Simulation summary

Formula; Case; Functional; Remark; Result
gaseous In(tBu)3; name: tris(tert-butyl)indium; G0W0@ωB97X-D3(BJ)//ωB97X-D3(BJ); not checked against measurements; "IE of occupied level 8, numbered from the top with degenerate levels merged 14.8 eV; IE of occupied level 9, numbered from the top with degenerate levels merged 15.2 eV; IE of occupied level 10, numbered from the top with degenerate levels merged 15.9 eV; IE of occupied level 11, numbered from the top with degenerate levels merged 17.6 eV; IE of occupied level 12, numbered from the top with degenerate levels merged 22.0 eV; IE of occupied level 13, numbered from the top with degenerate levels merged 22.0 eV"
gaseous AlH2(SMe); name: dihydrido(methanethiolato)aluminium; G0W0@ωB97X-D3(BJ)//ωB97X-D3(BJ); not checked against measurements; "IE of occupied level 8, numbered from the top with degenerate levels merged 20.4 eV; IE of occupied level 9, numbered from the top with degenerate levels merged 24.2 eV"
gaseous GaCl2(NEtMe); name: dichloro(ethylmethylamido)gallium; G0W0@ωB97X-D3(BJ)//ωB97X-D3(BJ); not checked against measurements; "IE of occupied level 8, numbered from the top with degenerate levels merged 13.4 eV; IE of occupied level 9, numbered from the top with degenerate levels merged 14.3 eV; IE of occupied level 10, numbered from the top with degenerate levels merged 15.2 eV; IE of occupied level 11, numbered from the top with degenerate levels merged 16.1 eV; IE of occupied level 12, numbered from the top with degenerate levels merged 17.0 eV; IE of occupied level 13, numbered from the top with degenerate levels merged 19.8 eV"
gaseous MgCl(SMe); name: chloro(methanethiolato)magnesium; G0W0@ωB97X-D3(BJ)//ωB97X-D3(BJ); not checked against measurements; "IE of occupied level 8, numbered from the top with degenerate levels merged 24.0 eV; IE of occupied level 9, numbered from the top with degenerate levels merged 24.1 eV"
gaseous ZnCpEt; name: (cyclopentadienyl)(ethyl)zinc; G0W0@ωB97X-D3(BJ)//ωB97X-D3(BJ); not checked against measurements; "IE of occupied level 8, numbered from the top with degenerate levels merged 14.7 eV; IE of occupied level 9, numbered from the top with degenerate levels merged 16.0 eV; IE of occupied level 10, numbered from the top with degenerate levels merged 16.3 eV; IE of occupied level 11, numbered from the top with degenerate levels merged 17.7 eV; IE of occupied level 12, numbered from the top with degenerate levels merged 18.0 eV; IE of occupied level 13, numbered from the top with degenerate levels merged 19.7 eV"
gaseous TeCl(NHMe); name: chloro(methylamido)tellurium; G0W0@ωB97X-D3(BJ)//ωB97X-D3(BJ); not checked against measurements; "IE of occupied level 8, numbered from the top with degenerate levels merged 15.4 eV; IE of occupied level 9, numbered from the top with degenerate levels merged 16.5 eV; IE of occupied level 10, numbered from the top with degenerate levels merged 19.6 eV; IE of occupied level 11, numbered from the top with degenerate levels merged 22.3 eV; IE of occupied level 12, numbered from the top with degenerate levels merged 24.7 eV; IE of occupied level 13, numbered from the top with degenerate levels merged 27.9 eV"
gaseous GeHEt; name: ethylhydridogermanium; G0W0@ωB97X-D3(BJ)//ωB97X-D3(BJ); not checked against measurements; "IE of occupied level 8, numbered from the top with degenerate levels merged 20.5 eV; IE of occupied level 9, numbered from the top with degenerate levels merged 24.2 eV"
gaseous Sn(O2CH)2; name: bis(formato)tin; G0W0@ωB97X-D3(BJ)//ωB97X-D3(BJ); not checked against measurements; "IE of occupied level 8, numbered from the top with degenerate levels merged 16.3 eV; IE of occupied level 9, numbered from the top with degenerate levels merged 16.7 eV; IE of occupied level 10, numbered from the top with degenerate levels merged 17.3 eV; IE of occupied level 11, numbered from the top with degenerate levels merged 20.5 eV; IE of occupied level 12, numbered from the top with degenerate levels merged 21.0 eV; IE of occupied level 13, numbered from the top with degenerate levels merged 30.7 eV"
gaseous AlCl2(SH); name: dichloro(sulfanyl)aluminium; G0W0@ωB97X-D3(BJ)//ωB97X-D3(BJ); not checked against measurements; "IE of occupied level 8, numbered from the top with degenerate levels merged 22.9 eV; IE of occupied level 9, numbered from the top with degenerate levels merged 25.4 eV"